rhombohedral BaCaNCl in R3m by PET-MAD-S 1.6+D3(BJ) (machine-learned potential) => ΔHf -1.77 eV per atom
trigonal ZrWN2 in P-3m1 by PBE => ΔHf -0.77 eV per atom
orthorhombic Ru2RhNiAl4 in Pmm2 by WC (remark: doubtful: it includes the strain energy of another functional's geometry) => ΔHf -0.79 eV per atom
K2PtSe2 in Immm by PET-MAD-S 1.6 (machine-learned potential) => ΔHf -1.09 eV per atom
orthorhombic palladium monosilicide by optB88-vdW (remark: doubtful: it includes the strain energy of another functional's geometry) => ΔHf -0.45 eV per atom; vs experimental value: formation enthalpy = -57.8 kJ/mol
trigonal CoNiAs2 in P-3m1 by PBE => ΔHf -0.26 eV per atom
monoclinic Cd2MgZnAs2I2 in Pm, SL with (m, n) = (1, 1) by PBEsol => ΔHf -0.35 eV per atom
Ba4BiSb in I4mm, 1 + 1 superlattice by SCAN (remark: doubtful: it includes the strain energy of another functional's geometry) => ΔHf -0.94 eV per atom